DFT results

With ωB97X-D3(BJ), we obtain for gaseous RhCl(PF3)2⁻ (doublet, anion of: chlorobis(trifluorophosphine)rhodium) a Hirshfeld charge on the Rh atom of -0.06 e, a Hirshfeld charge on the Cl atom of -0.49 e, a Hirshfeld charge on each trifluorophosphine ligand of -0.23 e, a Hirshfeld spin population on the Rh atom of 0.64, a Hirshfeld spin population on the Cl atom of 0.09 and a Hirshfeld spin population on each trifluorophosphine ligand of 0.14.
Calculations on the etch step (*O)3Si(CH3) + H2O(g) → (*O)3Si(OH) + CH4(g) (H2O replacing CH3) on α-cristobalite SiO2(101) slab terminated by 4.9 single Si–OH groups per nm² of surface (1.63 nm² surface cell) with transition-state theory on r2SCAN+rVV10 (remark: this method missed its lab check on barriers) yield a log10 of the rate of crossing the barrier in s⁻¹ (from the gas at 1 Torr, per free site, 250 °C) of -13.1, a log10 of the rate of crossing the barrier in s⁻¹ (from the gas at 1 Torr, per free site, 600 °C) of -7.0, a log10 of the rate constant of crossing the barrier in s⁻¹ (from the adsorbed state, 25 °C) of -24.6, a log10 of the rate constant of crossing the barrier in s⁻¹ (from the adsorbed state, 250 °C) of -8.9 and a log10 of the rate constant of crossing the barrier in s⁻¹ (from the adsorbed state, 600 °C) of -0.5.